Te(tBu)2 adsorbed on hydroxylated α-Al2O3(0001), with 15.3 bridging OH per nm², coverage 0.73 per nm², intact by ωB97M-V//r2SCAN+rVV10 (remark: not checked against measurements) -> electronic adsorption energy ΔE_ads, exothermic negative -0.88 eV
the gas-phase reaction Si(OMe)3(dmp) → Si(OMe)3 + dmp, dmp: 3-dimethylaminopropyl by a collision-limit estimate on ωB97M-V//PBE0-D3(BJ) (remark: not checked against measurements) -> log10 of the upper-bound first-order rate constant (s⁻¹) in the high-pressure limit at 200 °C -23.3, log10 of the upper-bound first-order rate constant (s⁻¹) in the high-pressure limit at 300 °C -15.5, log10 of the upper-bound first-order rate constant (s⁻¹) in the high-pressure limit at 400 °C -10.0